When an iodine interstitial in Ni₃Si (Pm3̄m) (another low site, I takes a site of Si and pushes that atom out, I next to 11 Ni, one Si atom moved from its own site to a site of Ni, host Ni displaced off the lattice sites, 0.20 Å from the nearest ideal Si site) is calculated with r2SCAN+rVV10 on rescaled r2SCAN geometries (remark: not checked against measurements; the lowest interstitial has a host atom off its site, which may take a high barrier to reach; the whole cell distorts with the interstitial, so it may depend much on the cell's size; the small cell strains the interstitial, raising its energy), the relative energy above the r2SCAN most stable site (I next to 12 Ni, host Ni/Si displaced off the lattice sites), without zero-point energy is 0.08 eV.
We ran RPBE on rescaled r2SCAN geometries on an argon interstitial in WC (P6̄m2) (another low site, Ar takes a site of C and pushes that atom out, Ar next to 6 W and 3 C, host C displaced off the lattice sites, 0.43 Å from the nearest ideal C site) (remark: not checked against measurements; the small cell strains the interstitial, raising its energy) and found that its ΔE without ZPE vs. the lowest-energy r2SCAN site (Ar next to 6 W and 9 C, host C off-lattice) is -0.09 eV.